[r2SCAN on PBEsol geometries] cubic intermetallic NiAl (space group No. 221), randomly distributed Mo_Ni substitutional defects, c = 11.8/100 per lattice site, or 24% relative to Ni sites only: approx. Ni share of PDOS(EF) = 59 %, approx. Al share of PDOS(EF) = 6 %, approx. Mo share of PDOS(EF) = 35 %
[PBEsol] MoSi2 (space group I4/mmm), randomly placed Mo atoms on Si sites, 12.2 per 100 lattice sites, or 18% of the Si sites, begun with parallel moments (remark: run without spin, though such a defect may be magnetic; a cell changed shape, which a film might not allow; relaxed without spin): approx. Mo share of PDOS(EF) = 91 %, approx. Si share of PDOS(EF) = 9 %
[r2SCAN on PBEsol geometries] cubic Ta (space group No. 229), randomly distributed Hf_Ta substitutional defects, c = 3.0/100 per lattice site: approx. Ta share of PDOS(EF) = 97 %, approx. Hf share of PDOS(EF) = 3 %
[r2SCAN on PBEsol geometries] amorphous phase of W30Si45N25, liquid-quenched (remark: not fully relaxed; a learned potential made the glass): estimated proportion of the projected density of states (PDOS) at EF due to W = 81 %, estimated proportion of the projected density of states (PDOS) at EF due to Si = 12 %, estimated proportion of the projected density of states (PDOS) at EF due to N = 7 %
[r2SCAN on PBEsol geometries] cubic W (space group No. 229), randomly distributed Ni_W substitutional defects, c = 12.0/100 per lattice site: approx. W share of PDOS(EF) = 77 %, approx. Ni share of PDOS(EF) = 23 %
[r2SCAN on PBEsol geometries] amorphous phase of W48Si12C40, liquid-quenched (remark: some light atoms bonded to each other; a learned potential made the glass): estimated proportion of the projected density of states (PDOS) at EF due to W = 88 %, estimated proportion of the projected density of states (PDOS) at EF due to Si = 3 %, estimated proportion of the projected density of states (PDOS) at EF due to C = 10 %
[r2SCAN on PBEsol geometries] cubic Cu (space group No. 225), randomly distributed I_Cu substitutional defects, c = 2.9/100 per lattice site: approx. Cu share of PDOS(EF) = 98 %, approx. I share of PDOS(EF) = 2 %
[r2SCAN on PBEsol geometries] amorphous phase of W45Si30C25, liquid-quenched (remark: some light atoms bonded to each other; not fully relaxed; a learned potential made the glass): estimated proportion of the projected density of states (PDOS) at EF due to W = 87 %, estimated proportion of the projected density of states (PDOS) at EF due to Si = 7 %, estimated proportion of the projected density of states (PDOS) at EF due to C = 6 %
[r2SCAN on PBEsol geometries] amorphous phase of Ru54W36N10, liquid-quenched (remark: not fully relaxed; a learned potential made the glass): estimated proportion of the projected density of states (PDOS) at EF due to Ru = 68 %, estimated proportion of the projected density of states (PDOS) at EF due to W = 31 %, estimated proportion of the projected density of states (PDOS) at EF due to N = 1 %
[PBEsol] cubic cobalt silicide (CoSi) (space group No. 198), randomly distributed C interstitials, 12.0 per 100 host sites, ferromagnetic initial configuration (remark: the interstitials may not be on their most stable site; the lattice partly rebuilt itself on relaxing; a cell changed shape, which a film might not allow; not fully relaxed): approx. Co share of PDOS(EF) = 89 %, approx. Si share of PDOS(EF) = 7 %, approx. C share of PDOS(EF) = 4 %
[r2SCAN on PBEsol geometries] orthorhombic titanium silicide (TiSi2) (space group No. 70), randomly distributed Ag_Ti substitutional defects, c = 11.9/100 per lattice site, or 36% relative to Ti sites only: approx. Ti share of PDOS(EF) = 59 %, approx. Si share of PDOS(EF) = 30 %, approx. Ag share of PDOS(EF) = 11 %
[r2SCAN on PBEsol geometries] amorphous Ru60Al15O25, melt-quenched (remark: its elements have begun to separate, so it may depend on the cell's size; a learned potential made the glass): estimated proportion of the projected density of states (PDOS) at EF due to Ru = 98 %, estimated proportion of the projected density of states (PDOS) at EF due to Al = 0.0 %, estimated proportion of the projected density of states (PDOS) at EF due to O = 2 %
[r2SCAN on PBEsol geometries] cubic titanium nitride (TiN) (space group No. 225), randomly distributed F_N substitutional defects, c = 2.9/100 per lattice site, or 6% relative to N sites only: approx. Ti share of PDOS(EF) = 90 %, approx. N share of PDOS(EF) = 9 %, approx. F share of PDOS(EF) = 0.0 %
[r2SCAN on PBEsol geometries] hexagonal Ru (space group No. 194), randomly distributed Re_Ru substitutional defects, c = 25.0/100 per lattice site: approx. Ru share of PDOS(EF) = 79 %, approx. Re share of PDOS(EF) = 21 %
[r2SCAN on PBEsol geometries] amorphous phase of W48N12O40, liquid-quenched (remark: a learned potential made the glass): estimated proportion of the projected density of states (PDOS) at EF due to W = 89 %, estimated proportion of the projected density of states (PDOS) at EF due to N = 2 %, estimated proportion of the projected density of states (PDOS) at EF due to O = 9 %